With rSCAN, we obtain for CuSiSb2 (P4/mmm) (at 6 GPa) a near-Fermi-level density of states (DOS, window half-width ≈ 0.2 eV) of 0.457 states/eV per atom. With PBEsol, we obtain for Co₃GeSi₂ (Cmmm) (ε_biax = -2% in the (010) plane) a unit-cell parameter a of 3.906 Å, a lattice parameter b of 12.37 Å, a lattice parameter c of 2.705 Å, a crystal density of 7.765 g/cc, an average distance from each atom to its closest neighbor of 2.376 Å and a shortest Si–neighbor distance in the first coordination shell of 2.376 Å. Calculations on AgPd2Sn (F-43m) with RPBE yield a cell volume per atom of 18 Å3/atom. With PBE, we obtain for Sc2BiAlO6 (R3) a cell volume per atom of 12 Å3/atom.